compound & space group & case & theory & remark & result \\
\hline
tetragonal copper dialuminide (CuAl2) & I4/mcm & bound C–vacancy pair, with the vacancy on the Al site,, C at a site neighboring 4 Al & r2SCAN meta-GGA & - & shortest C-Al distance 1.92 Å; distance of C from the nearest ideal Al site (an occupied one) 1.60 Å; distance of C from the nearest vacated Al site 2.9 Å \\
first intermediate in the aqueous cleavage of the Ta-O bond of TaO(OH)2-OTaO(OH)2 (a cluster model of Ta2O5) by H2O2 (keeping its O-O bond) & - & 3 further explicit waters, etchant at 1 mol/L, a path on which the metal first binds the new group; at this point: with the bond whole and a new group other than water on the metal & B3LYP-D4/C-PCM & - & Ta-O distance (bond to the leaving group) 1.890 Å \\
elementary step SiH4(ads) + F(ads) → SiH3(ads) + HF(ads) on the Si-terminated (110) surface of Mo3Si & - & - & r2SCAN+rVV10//rev-vdW-DF2 & not checked against measurements & reaction energy (each species adsorbed separately) 1.15 eV \\
an isolated pair of neutral Ar and In atoms & - & lowest electronic state found & scalar-relativistic r2SCAN & - & highest occupied orbital energy (3.25 Å apart) -2.98 eV \\
single W adatom on clean RuAl(110) & - & - & rev-vdW-DF2 & the same calculation in r2SCAN+rVV10 missed its lab check on metal adatoms & adsorption energy from the free atom (negative if bound) -6.853 eV \\
tetragonal pentatungsten trisilicide (W5Si3) & I4/mcm & stoichiometric composition & RPBE + transition-state theory with r2SCAN vibrations & the same calculation in r2SCAN missed its lab check on diffusion in compounds; leaves out a mechanism that could be faster; a lower path may exist & Arrhenius activation energy at 300 °C of the net-transport (not tracer) diffusivity of W (along c) 3.08 eV; log10 of the net-transport (not tracer) diffusivity of W in cm²/s at 100 °C (along c) -42.7; log10 of the net-transport (not tracer) diffusivity of W in cm²/s at 300 °C (along c) -28.2; log10 of the net-transport (not tracer) diffusivity of W in cm²/s at 400 °C (along c) -24.2 \\
bare Ru(0001) & - & reaction CHO2* → CHO* + O* at a full inhibitor layer of HCOOH (bound by HCOOH → CHO2* + ½ H2; 7.6 per nm²), 1.57 nm² cell & RPBE//r2SCAN+rVV10 & r2SCAN+rVV10 missed its lab check on layers' densities and losses; the products may lie far above their lowest places & reaction energy (to the adsorbed products) 2.12 eV \\
one Zr atom on free-standing graphene with a six-atom hole (one ring) & - & - & r2SCAN+rVV10 & not checked against measurements; the atom falls into the opening, which then holds it; leaving the opening costs more & barrier to pass through the sheet from where it lands 0.00 eV \\
β-Si3N4 & P63/m & N on Si's site, net spin 1 μB at charge +2 and 0 μB at charge +1 & r2SCAN meta-GGA & one charge would lose its carrier to a band; this method missed its lab check & transition level above valence band (+2/+1) -0.01 eV; transition level below conduction band (+2/+1) 4.99 eV \\
an N dangling bond (backed by two Si) near the interface of Si3N4 on the polar faces of Al0.25Ga0.75N & - & 3.3 Å into the amorphous Si3N4 from interface 2, the N face, (000-1), of Al0.25Ga0.75N against Si3N4, total charge 0, reaction: N• + H2 → N-H + H & r2SCAN meta-GGA & one path at one site in one model; the released atom ends up bonded, not free; more than one step, with one saddle converged; the reactants have a lower arrangement; only H's modes are counted; not checked against measurements & zero-point correction to the forward barrier (with hydrogen) -0.117 eV; zero-point correction to the forward barrier (with deuterium) -0.083 eV; zero-point correction to the reverse barrier (with hydrogen) -0.231 eV; zero-point correction to the reverse barrier (with deuterium) -0.164 eV; zero-point correction to the reaction energy (with hydrogen) 0.115 eV; zero-point correction to the reaction energy (with deuterium) 0.081 eV \\
a-SiO2 (1.4 free OH nm⁻²) & - & etch step (*O)2SiF2 + HF(g) + HF(g) → (*O)SiF3 + *OH + HF(g) (HF breaking the Si-O back bond, with a second HF as the proton's relay; once the site has reacted with 1 HF), site: Si, initial bonds: F 1.58 Å, F 1.58 Å, O 1.59 Å, O 1.60 Å, bond broken: 1.60 Å, cell area: 1.45 nm² & rev-vdW-DF2//r2SCAN+rVV10 & not checked against measurements; a lower adsorbed state, with the proton already passed, may exist; one patch of a glass that a learned potential made; one site of one small amorphous model; the surface is metastable, as it has a lower form & co-adsorption energy of both molecules before reaction (negative if bound) -0.87 eV \\
O-site Cl dopant in a-InGaZnO4 & - & n-type limit (EF at the CBM), chemical potentials set by ½Cl2 and ½O2, original first shell of the O site: Ga at 1.82 Å, In at 2.10 and 2.11 Å & HSE06 (relaxed in HSE06) & a learned potential made the glass; not checked against measurements; one site in one model & formation energy (charge +1) 1.20 eV; formation energy (charge -1) 2.63 eV \\
freestanding (001)-oriented film of θ-phase Al2O3 (C2/m, 6 cation layers thick) & - & 2×1 slab supercell, top and bottom each binding 1 H2O per 34 Å² cell, (hkl) in the 11.8 × 2.9 × 5.6 Å setting & r2SCAN on r2SCAN+rVV10 geometries & not checked against measurements & energy relative to the bulk α (corundum, R-3c) phase and free H2O at 0 K 203.2 meV per cation; energy of the crystal that it was cut from relative to the bulk α (corundum, R-3c) phase 54.6 meV per cation \\
amorphous In-Ga-Zn oxide (In:Ga:Zn = 5:1:3) & - & O atom (bonded to 2 In and 2 Zn; 2.63 Å from the defect) at an O vacancy (charge 0; the missing O was bonded to 4 In; nearest metals In at 1.7 Å, In at 1.9 Å, In at 2.1 Å, In at 2.6 Å and Zn at 3.2 Å) & HSE06 on r2SCAN geometries & such values missed their lab check; a learned potential made the glass; it may ionize in a larger cell & quadrupole coupling C_Q of ¹⁷O 1.46 MHz \\
LaPd2Sb2 & P4/nmm & r2SCAN structure & HSE06 hybrid DFT & - & ballistic conductance per area (across the (001) plane) 0.275 ×10¹⁵ S/m²; ballistic conductance per area (across the (100) plane) 0.390 ×10¹⁵ S/m²; ballistic conductance per area (across the (110) plane) 0.375 ×10¹⁵ S/m²; ballistic conductance per area (across the (101) plane) 0.385 ×10¹⁵ S/m²; ballistic conductance per area (across the (111) plane) 0.371 ×10¹⁵ S/m² \\
gaseous NbH2 & - & name: niobium dihydride & ωB97M-V without VV10//ωB97X-D3(BJ) & - & dipole moment 2.80 D \\
dissociative electron ionisation of an isolated CrOBr3 molecule giving neutral CrBr3, O⁺ and 2 outgoing electrons & - & - & CCSD(T)//ωB97X-D3(BJ) & not checked against measurements; some of this molecule's thresholds have a large triples correction & thermochemical threshold energy at 0 K 18.04 eV \\
interstitial Sn in amorphous SiO2 & - & charge state q = 0, lowest-energy site per supercell, averaged over supercells & HSE06 on r2SCAN geometries & not checked against measurements; a learned potential made the glass & solution energy (against a free Sn atom) -0.41 eV \\
NiAl & Pm-3m & randomly placed Ni atoms on Al sites, 11.8 per 100 lattice sites, or 24% of the Al sites & r2SCAN on PBEsol geometries & a cell changed shape, which a film might not allow & rough share of the projected density of states at the Fermi level (on Ni) 97 %; rough share of the projected density of states at the Fermi level (on Al) 3 % \\
amorphous oxide with a metal composition of In:Ga:Zn = 1:1:4 & - & O atom (neighbours Ga at 1.90 Å (which has 3 O), In at 2.10 Å (4 O), In at 2.20 Å (6 O), Zn at 2.24 Å (4 O); 2.75 Å from the defect) at an O vacancy (charge +1; the missing O was bonded to 1 In, 1 Ga and 1 Zn; nearest metals Ga at 1.7 Å, In at 2.1 Å, Zn at 2.4 Å, In at 3.5 Å and In at 3.5 Å) & LAK on r2SCAN geometries & not checked against measurements; a learned potential made the glass; it may ionize in a larger cell; this form is never the stable one in HSE06 & isotropic ¹⁷O hyperfine coupling -53.8 MHz; principal ¹⁷O hyperfine value (smallest in size) -45.6 MHz; principal ¹⁷O hyperfine value (middle in size) -46.0 MHz; principal ¹⁷O hyperfine value (largest in size) -69.8 MHz \\
the gas-phase dissociation SiHF2Br → SiF2Br + H & - & - & CCSD(T)//ωB97X-D3(BJ) & not checked against measurements & bond dissociation energy at 0 K 4.10 eV \\
zinc-blende Si0.5Ge0.5 & F-43m & Si-site Cd, atomically ordered alloy, net magnetization 1 μB/cell (q = -1), 0 μB/cell (q = -2) & HISS & this method missed its lab check & transition level above valence band (-1/-2) 0.70 eV; transition level below conduction band (-1/-2) 0.65 eV \\
amorphous oxide with a metal composition of In:Ga:Zn = 2:1:2 & - & In atom (bonded to 5 O and 1 H; to 6 O without the defect; 2.18 Å from the defect) at an O vacancy holding one H (charge +1; as H on metal; the missing O was bonded to 1 In, 1 Ga and 1 Zn; nearest metals Ga at 1.8 Å, Zn at 1.9 Å, In at 2.2 Å, In at 3.5 Å and Ga at 3.5 Å) & HSE06 on r2SCAN geometries & such values missed their lab check, which had only other elements; a learned potential made the glass & quadrupole coupling C_Q of ¹¹⁵In -253 MHz \\
amorphous oxide with a metal composition of In:Ga:Zn = 4:1:1 & - & O atom (bonded to 3 In and 1 Zn at 1.95 to 2.26 Å), quenched structure 3, no defects & r2SCAN with semicore states & such values missed their lab check; a learned potential made the glass & quadrupole coupling C_Q of ¹⁷O -1.94 MHz \\